DFT results

We ran r²SCAN on the (310) face of BeGeN₂ in C222 (remark: may be polar) and found that its γ_surf is 2.5 J/m2.

When the (210) face of cubic germanium telluride is calculated with r2SCAN+rVV10 (remark: perhaps lowered by a distortion), the γ_surf is 0.4 J/m2.

When the (10-14) surface of ScZrP2 in R-3m is calculated with r²SCAN, the γ_surf is 0.8 J/m2.

We ran r²SCAN on the (0001) face of Nb₆Cr₇ in R3̄m and found that its γ_surf is 2.5 J/m2.

When the (100) face of Y₅Si₄ in Cmce is calculated with r²SCAN, the γ_surf is 1.1 J/m2.

When the (22-1) surface of K2Mn3F8 in C2/m is calculated with r2SCAN+U, the γ_surf is 0.4 J/m2.

We ran r²SCAN on the (201) face of L10 NiPt in P4/mmm and found that its γ_surf is 2.0 J/m2.

When the (112) surface of Ge2SiSe6 in I-42d is calculated with r2SCAN+rVV10 (remark: may be polar), the γ_surf is 0.6 J/m2.

We ran r²SCAN on the (10-11) surface of GdGa3 in P63/mmc and found that its γ_surf is 1.1 J/m2.

When the (112̄3) face of CePt₄B in P6/mmm is calculated with r²SCAN, the γ_surf is 1.6 J/m2.

When the (0001) face of TiAuAl in P6₃/mmc is calculated with r2SCAN+rVV10, the γ_surf is 1.7 J/m2.

When the (101̄) face of Cs₃FeO₃ in P2₁/c is calculated with r²SCAN (remark: perhaps lowered by a distortion), the γ_surf is 0.3 J/m2.

When the (112̄0) face of ZrTi₂ in P6/mmm is calculated with r²SCAN, the γ_surf is 1.9 J/m2.

We ran r2SCAN+rVV10 on the (0001) face of TaSe₇F₄₈ in R3̄ and found that its γ_surf is 0.1 J/m2.

We ran r2SCAN+rVV10 on the (110) face of Mg₅SeS₄ in I4/mmm and found that its γ_surf is 0.6 J/m2.

When the (021) face of Zr₂Ti₃Ge₄ in Pnma is calculated with r²SCAN, the γ_surf is 1.9 J/m2.